First-principles data

crystal & space group & case & functional & remark & specific surface energy [J m⁻²] \\
\hline
Pt2Mo-type VNi2(001) & - & thickness t = 18.8 Å & revPBE & doubtful: it includes the strain energy of another functional's geometry & 2.47 \\
CdH2(111) & Fm-3m & thickness t = 8.8 Å & r2SCAN+D3(BJ)-ATM & - & 0.15 \\
alpha-Ta2C & P-3m1 & (10-10) surface, 5.4 Å film & PET-MAD-S 1.6 (machine-learned potential) & - & 3.74 \\
α-quartz germanium(IV) oxide(0001) & - & thickness t = 9.4 Å & GGA-PBE & doubtful: it includes the strain energy of another functional's geometry & 1.07 \\
Fe5Ni(11-20) & R-3m & thickness t = 5.8 Å & GGA-PBE & - & 1.40 \\
HPbOBr(100) & Pnma & thickness t = 7.3 Å & r²SCAN & - & 0.36 \\
rock-salt aluminium arsenide(001) & Fm-3m & thickness t = 10.6 Å & PET-OMAD-S (machine-learned potential) & - & 0.44 \\
VNbN2 & P-6m2 & (11-20) surface, 8.5 Å film & GGA-PBEsol & - & 3.14 \\
CoMoGe2(100) & P21 & thickness t = 9.6 Å & GGA-PBE & doubtful: it includes the strain energy of another functional's geometry & 1.65 \\
LiCd & R-3m & (10-10) surface, 5.2 Å film & GGA-PBEsol & - & 0.69 \\
Mg4PBr5(10-10) & P-62m & thickness t = 20.4 Å & revPBE+D3(BJ) & doubtful: it includes the strain energy of another functional's geometry & 0.25 \\
orthorhombic zinc silicon nitride(100) & Pna21 & thickness t = 10.5 Å & r²SCAN & - & 2.15 \\
PrAu2Al2(100) & P4/nmm & thickness t = 4.4 Å & GGA-PBEsol & - & 1.26 \\
ordered Ga0.2Al0.8As0.8Sb0.2(11-20) & R3m & thickness t = 4.1 Å & GGA-PBE & doubtful: it includes the strain energy of another functional's geometry & 0.50 \\
CrVP2(010) & Imm2 & thickness t = 9.4 Å & WC & doubtful: it includes the strain energy of another functional's geometry & 2.84 \\
W2MoGe2Si4(100) & Fmm2 & thickness t = 4.6 Å & GGA-PBEsol & - & 2.16 \\